Simulation summary

[r2SCAN+rVV10] polar orthorhombic (Pca21) ZrO2 with Mg on 3.12% of the cation sites and compensating vacancies on 1.56% of the O sites, (001) film at +2% biaxial strain, one quasi-random Zr31MgO63 cell: effective coordination number around Mg = 5.1, average bond length of Mg = 2.088 Å, effective coordination number around Zr = 6.5, average bond length of Zr = 2.152 Å, effective coordination number around O = 3.3, average bond length of O = 2.151 Å
[r2SCAN+rVV10] tetragonal (P42/nmc) HfO2 with Mg on 6.25% of the cation sites and compensating vacancies on 3.12% of the O sites, clamped to the polar phase's (001) plane at 0% biaxial strain, in its own lowest orientation, one quasi-random Hf30Mg2O62 cell (remark: the tetragonal cell is distorted, and is tetragonal only on average): effective coordination number around Mg = 4.9, average bond length of Mg = 2.047 Å, effective coordination number around Hf = 6.6, average bond length of Hf = 2.130 Å, effective coordination number around O = 3.4, average bond length of O = 2.127 Å
[r2SCAN+rVV10] tetragonal P42/nmc HfO2 with Mg substituting 3.12% of the cation sites and charge-compensating vacancies on 1.56% of the O sites, polar-phase (111) in-plane lattice, ε_∥ = +2%, this phase in its lowest-energy epitaxial orientation, single quasirandom Hf31MgO63 supercell (remark: the tetragonal cell is distorted, and is tetragonal only on average): effective coordination number around Mg = 4.7, average bond length of Mg = 2.076 Å, effective coordination number around Hf = 6.5, average bond length of Hf = 2.128 Å, effective coordination number around O = 3.3, average bond length of O = 2.128 Å